Calculated properties

the reaction Sc(N(CH3)2)2* + H* → Sc(N(CH3)2)* + HN(CH3)2* on Sc/Si-terminated ScSi(010) (axes c < a < b) / harmonic transition-state theory on r²SCAN+rVV10//rev-vdW-DF2 (remark: the same calculation in rev-vdW-DF2 missed its lab check on barriers; the saddle is only one stage's, and another may be higher; DFT didn't follow the whole path) / common logarithm of the rate constant of the back reaction in s⁻¹ per site, at 300 °C and unit coverages 11.8
reaction SiHCl3* → SiHCl2* + Cl* on Si-terminated PtSi(011) (axes b < a < c) precovered with 3.8 CH2CHCH2 per nm², A = 1.58 nm² / harmonic transition-state theory on RPBE//rev-vdW-DF2 (remark: the barrier may be too high, as the path starts above the reactants' lowest state; the layer rearranges into a higher form than its reference, and a lower one may exist; DFT didn't follow the whole path) / common logarithm of the rate constant of the back reaction in s⁻¹ per site, at 300 °C and unit coverages -12.5 / common logarithm of the reaction probability per surface collision from the gas phase at 300 °C, layer blocking not included -27.2
reaction Hf(CH3)2Cp2* → Hf(cyclo[CCHCHCHCH])(CH3)2(Cp)* + H* on Hf/N-terminated HfN(100) / harmonic transition-state theory on RPBE//rev-vdW-DF2 (remark: the saddle has no imaginary mode on a rigid slab) / common logarithm of the rate constant of the back reaction in s⁻¹ per site, at 300 °C and unit coverages -0.8 / log10 of the probability of reaction per surface impingement from the gas at 300 °C -15.5
cleavage of NH2* into NH* and H* on Ru(10-15) with 8.9 NH per nm² preadsorbed, A = 1.35 nm² / harmonic transition-state theory on r²SCAN+rVV10//rev-vdW-DF2 (remark: the same calculation in rev-vdW-DF2 missed its lab check on clean surfaces' barriers; the layer rearranges into a higher form than its reference, and a lower one may exist) / common logarithm of the rate constant of the back reaction in s⁻¹ per site, at 300 °C and unit coverages 4.3
reaction Hf(cyclo[CCHCHCHCH])(CH3)2(Cp)* → Hf(CH3)2(Cp)* + cyclo[CCHCHCHCH]* on Si-terminated HfSi(210) (axes b < c < a) / harmonic transition-state theory on r²SCAN+rVV10//rev-vdW-DF2 (remark: the same calculation in rev-vdW-DF2 missed its lab check on barriers) / common logarithm of the rate constant of the back reaction in s⁻¹ per site, at 300 °C and unit coverages -1.9
reaction Co(CO)(NO)* → Co(NO)* + CO* on the Al/Co termination of CoAl(110) precovered by O at 11.0 per nm², A = 0.91 nm² / harmonic transition-state theory on RPBE//rev-vdW-DF2 (remark: may include the slab's own magnetism; the surface itself rearranges; the layer rearranges into a higher form than its reference, and a lower one may exist; the program warned about an electronic state) / common logarithm of the rate constant of the back reaction in s⁻¹ per site, at 300 °C and unit coverages 1.7
the reaction Al(CH3CH(CH2)CH3)(CH3)* → Al(CH3)* + CH3CH(CH2)CH3* on Al-terminated D023-ZrAl3(110) / harmonic transition-state theory on optB88-vdW//rev-vdW-DF2 (remark: the same calculation in rev-vdW-DF2 missed its lab check on barriers; no saddle, as the path falls straight to the products) / common logarithm of the rate constant of the back reaction in s⁻¹ per site, at 300 °C and unit coverages 10.6
reaction TaCp(CO)3* → TaCp(CO)2* + CO* on N-terminated ε-TaN(10-11) / harmonic transition-state theory on RPBE//rev-vdW-DF2 (remark: a pose with a barely broken bond is lower; the saddle has no imaginary mode on a rigid slab; an earlier saddle may be higher) / common logarithm of the rate constant of the back reaction in s⁻¹ per site, at 300 °C and unit coverages 7.3
reaction Al(CH3)(Cp)* → Al(CH3)* + (Cp)* on Al/Ru-terminated RuAl(110) / harmonic transition-state theory on r²SCAN+rVV10//rev-vdW-DF2 (remark: the same calculation in rev-vdW-DF2 missed its lab check on barriers; the slab's lower magnetic state isn't used) / common logarithm of the rate constant of the back reaction in s⁻¹ per site, at 300 °C and unit coverages 6.7
the reaction MoF6* + SiI3* → MoF5* + SiFI3* on Si-terminated hexagonal MoSi2(10-11) / harmonic transition-state theory on RPBE//rev-vdW-DF2 (remark: the surface itself rearranges; a much lower path may exist; only an estimate, as no saddle converged; further bonds break past the saddle) / common logarithm of the rate constant of the back reaction in s⁻¹ per site, at 300 °C and unit coverages -0.6
decomposition of adsorbed Al(CH3)3 to adsorbed Al(CH3)2 and CH3 over Al/Ir-terminated IrAl(110) with 15.6 preadsorbed iridium atoms per square nanometer, A = 1.02 nm² / harmonic transition-state theory on optB88-vdW//rev-vdW-DF2 (remark: the same calculation in rev-vdW-DF2 missed its lab check on clean surfaces' barriers; an adsorbed state may be short-lived; no saddle, as the path falls straight to the products; may be too fast, as any rise to the separated fragments isn't counted; a reactant or product has no intact minimum) / common logarithm of the rate constant of the back reaction in s⁻¹ per site, at 300 °C and unit coverages 8.8
CH3(ads) → CH2(ads) + H(ads) on Ir(211) (CH3 precoverage 8.2 nm⁻²), A = 1.09 nm² / harmonic transition-state theory on RPBE//rev-vdW-DF2 (remark: the layer rearranges into a higher form than its reference, and a lower one may exist; the barrier may be too high, as the path starts above the reactants' lowest state) / common logarithm of the rate constant of the back reaction in s⁻¹ per site, at 300 °C and unit coverages 8.0
the reaction CNH* → CN* + H* on Si/Ti-terminated Ti5Si3(0001) / harmonic transition-state theory on rev-vdW-DF2 (remark: this method missed its lab check on barriers; the program warned about an electronic state) / common logarithm of the rate constant of the back reaction in s⁻¹ per site, at 300 °C and unit coverages 4.6
bond-breaking step MoF6* → MoF5* + F* on fluorine-precovered molybdenum (110), 10.7 F nm⁻², A = 1.12 nm² / harmonic transition-state theory on rev-vdW-DF2 (remark: this method missed its lab check on clean surfaces' barriers; the layer rearranges into a higher form than its reference, and a lower one may exist; an adsorbed state may be short-lived; it may split as it lands; the layer has a lower arrangement that the search missed; DFT didn't follow the whole path) / common logarithm of the rate constant of the back reaction in s⁻¹ per site, at 300 °C and unit coverages 0.4
SiH3Cl* dissociation into SiH2Cl* and H* on the Si-terminated (112) surface of tetragonal WSi2 with 18.5 preadsorbed W atoms per nm², A = 1.24 nm² / harmonic transition-state theory on optB88-vdW//rev-vdW-DF2 (remark: the same calculation in rev-vdW-DF2 missed its lab check on clean surfaces' barriers; an adsorbed state may be short-lived; the surface itself rearranges; the layer rearranges into a higher form than its reference, and a lower one may exist; the layer is metastable; only an estimate, as no saddle converged; may be too fast, as any rise to the separated fragments isn't counted; a reactant or product has no intact minimum) / common logarithm of the rate constant of the back reaction in s⁻¹ per site, at 300 °C and unit coverages 1.9
elementary step HI* → H* + I* on F/Rh(111) (F precoverage 11.9 nm⁻²), A = 1.01 nm² / harmonic transition-state theory on optB88-vdW//rev-vdW-DF2 (remark: the same calculation in rev-vdW-DF2 missed its lab check on clean surfaces' barriers; no saddle, as the path falls straight to the products) / common logarithm of the rate constant of the back reaction in s⁻¹ per site, at 300 °C and unit coverages 8.2